Calculated properties

Calculations on Zn3Ge (Pm-3m) with r2SCAN+D3(BJ)+SOC yield a ΔE_f of 0.2 eV per atom. Calculations on Mg4CdZnO6 (#164) with LDA (remark: doubtful: it includes the strain energy of another functional's geometry) yield a ΔE_f of -2.5 eV per atom. With PBEsol, we obtain for BaSrLuAsO6 (#216) a ΔE_f of -2.7 eV per atom. With PBEsol, we obtain for barium zincate (#63) a ΔE_f of -2.1 eV per atom. Calculations on In2TiAlSb2P2 (P1) with HSE06 (remark: doubtful: it includes the strain energy of another functional's geometry) yield a ΔE_f of -0.3 eV per atom. With LDA, we obtain for Au2ZnGeTe4 (I-4) a ΔE_f of -0.1 eV per atom. Calculations on Cs5AuO2Se (#123) with OFR2 yield a ΔE_f of -1.1 eV per atom. With r2SCAN, we obtain for MgHg3STe3 (#38) a ΔE_f of -0.4 eV per atom. Calculations on PbSbO2I (#107) with HSE06 yield a ΔE_f of -1.1 eV per atom. Calculations on MnNi2Pt9 (#164) with MACE-MPA-0 (machine-learned potential) yield a ΔE_f of -0.2 eV per atom. With r2SCAN+SOC, we obtain for SrZn5 (P6/mmm) a ΔE_f of -0.2 eV per atom. Calculations on Ti3HfZn4 (#123) with r2SCAN+SOC yield a ΔE_f of -0.2 eV per atom. Calculations on Li2Sc2Se3Te (C2) with PET-MAD-S 1.6 (machine-learned potential) yield a ΔE_f of -1.5 eV per atom. With PBEsol, we obtain for La2SeSCl2 (#31) a ΔE_f of -2.3 eV per atom. Calculations on Sc2InYN4 (Cmmm) with PET-OMat-S (machine-learned potential) yield a ΔE_f of -1.3 eV per atom. Calculations on Cd2Hg2ZnSe5 (#8) with vdW-DF2 yield a ΔE_f of -0.4 eV per atom. With PBEsol, we obtain for KAlO2 (P63/mmc) a ΔE_f of -2.4 eV per atom. Measurements on KAlO2 (Pbca) find a formation enthalpy of -1141 kJ/mol (298 K). Calculations on Sr2PtRh3 (R-3m) with WC (remark: doubtful: it includes the strain energy of another functional's geometry) yield a ΔE_f of -0.5 eV per atom. Calculations on Cu2HfP2 (#164) with PBEsol yield a ΔE_f of -0.7 eV per atom. With PBEsol, we obtain for Zn3Hg2Te5 (#160) a ΔE_f of -0.3 eV per atom. Calculations on TaNbCS2 (#12) with r2SCAN (remark: doubtful: it includes the strain energy of another functional's geometry) yield a ΔE_f of -1.1 eV per atom. With HSE06, we obtain for Sr2ScLaIr (#123) a ΔE_f of 0.1 eV per atom. With r2SCAN+D3(BJ)-ATM, we obtain for Hg3ZnSe4 (#160) a ΔE_f of -0.4 eV per atom. Calculations on WRuCoNi (#47) with r2SCAN+rVV10 (remark: doubtful: it includes the strain energy of another functional's geometry) yield a ΔE_f of 0.0 eV per atom.